Formula, Symmetry, Method, Result
Ca2LiNS, P4/mmm, r2SCAN, distance between the nearest lithium and nitrogen atoms 1.95 Å; distance between the nearest calcium and nitrogen atoms 2.37 Å; distance between the nearest calcium and sulfur atoms 3.07 Å
YNiAl5, P4/mmm, r2SCAN, distance between the nearest nickel and aluminum atoms 2.47 Å; nearest-neighbour Al–Al distance 2.61 Å; distance between the nearest yttrium and aluminum atoms 2.97 Å
ZnAu6La2, P-3m1, r2SCAN, distance between the nearest gold and zinc atoms 2.62 Å; distance between the nearest lanthanum and gold atoms 3.19 Å
K5BrO6, C2/m, r2SCAN, distance between the nearest bromine and oxygen atoms 1.82 Å; distance between the nearest potassium and oxygen atoms 2.60 Å
Hf3NbAl2C2, P3m1, r2SCAN, distance between the nearest niobium and carbon atoms 2.22 Å; distance between the nearest hafnium and carbon atoms 2.24 Å; distance between the nearest niobium and aluminum atoms 2.89 Å; distance between the nearest hafnium and aluminum atoms 2.98 Å
PaTe3, P21/m, r2SCAN+rVV10, nearest-neighbour Te–Te distance 3.00 Å; distance between the nearest protactinium and tellurium atoms 3.10 Å
C6H4BrHgNO2, C2/c, r2SCAN+rVV10, distance between the nearest hydrogen and carbon atoms 1.08 Å; distance between the nearest carbon and oxygen atoms 1.25 Å; distance between the nearest nitrogen and carbon atoms 1.34 Å; nearest-neighbour C–C distance 1.38 Å; distance between the nearest nitrogen and mercury atoms 2.26 Å; distance between the nearest mercury and bromine atoms 2.65 Å
Rb2WSCl5, I4mm, r2SCAN+U+rVV10, distance between the nearest tungsten and sulfur atoms 2.15 Å; distance between the nearest tungsten and chlorine atoms 2.41 Å; distance between the nearest rubidium and chlorine atoms 3.47 Å
Mg4Rh, Pbam, r2SCAN, distance between the nearest magnesium and rhodium atoms 2.64 Å
InY3O6, R-3, r2SCAN, distance between the nearest indium and oxygen atoms 2.16 Å; distance between the nearest yttrium and oxygen atoms 2.22 Å
NaPaF5, C2/c, r2SCAN, distance between the nearest protactinium and fluorine atoms 2.13 Å; distance between the nearest sodium and fluorine atoms 2.20 Å
TiLaSb2, P4/nmm, r2SCAN+rVV10, distance between the nearest titanium and antimony atoms 2.85 Å; nearest-neighbour Sb–Sb distance 3.05 Å; distance between the nearest lanthanum and antimony atoms 3.31 Å
η-Co3Mo3N, -, r2SCAN, distance between the nearest molybdenum and nitrogen atoms 2.10 Å; nearest-neighbour Co–Co distance 2.36 Å
Ca3Co3(AsO4)4, P21/c, r2SCAN+U, distance between the nearest arsenic and oxygen atoms 1.65 Å; distance between the nearest cobalt and oxygen atoms 1.98 Å; distance between the nearest calcium and oxygen atoms 2.27 Å
Sc2Co5InB2, P4/mbm, r2SCAN, distance between the nearest cobalt and boron atoms 2.05 Å; distance between the nearest scandium and boron atoms 2.58 Å; distance between the nearest cobalt and indium atoms 2.62 Å
SnInYBr6, P312, r2SCAN+rVV10, distance between the nearest yttrium and bromine atoms 2.80 Å; distance between the nearest tin and bromine atoms 2.96 Å; distance between the nearest indium and bromine atoms 3.24 Å